HfBiTe, isolated sheet
functional: rev-vdW-DF2
remark: doubtful
electron work function: 4.76 eV

AgGa3AsPSe2 (Pm, #6), 2:2 superlattice
functional: r2SCAN
electron effective mass: 0.09 m_e

MgIrRuCoC (Pmm2, #25), 2:2 superlattice
functional: PBEsol
volume: 12.1 Å^3/atom

TiCu2 (P6/mmm)
functional: r2SCAN
calculated energy band gap: 0.00 eV

Ta5Ru (Cmmm, #65)
functional: HISS
volume: 17.0 Å^3/atom

zincblende InN
functional: HSE06
calculated energy band gap: 0.50 eV
measured: band gap = 0.61 eV (zincblende, direct)

Y3Sc3Zn2N2 (R-3m, #166), 1:1 superlattice
functional: r2SCAN
DOS near EF (about ±0.4 eV): 0.723 states/eV per atom

MnFeCo6Ga4 (Cmmm, #65), 1:1 superlattice
functional: PET-OMat-S (machine-learned potential)
Hill shear modulus: 75.76 GPa
Young's modulus E in the Hill approximation: 197.4 GPa
Poisson's ratio (Hill): 0.303
vL (polycrystal): 5.558 km s⁻¹
vt (polycrystal): 2.955 km s⁻¹
Debye temperature ΘD from the average sound velocity: 431.1 K

BaPdRuSi2 (I-4m2, #119)
functional: rSCAN
DOS near EF (about ±0.4 eV): 0.331 states/eV per atom

Ge-III
functional: HSE06
calculated energy band gap: 0.99 eV

Cs2AuCuTe2 (C2/m, #12)
functional: HSE06
E_form: -0.79 eV/atom

ScTiGa (P4/nmm, #129)
functional: PBEsol
reflectance at 589 nm: 49.76 %
optical constant n at 589 nm: 2.635
optical constant k at λ = 589 nm: 2.787
optical constant n at 193 nm: 1.948
optical constant k at λ = 193 nm: 2.429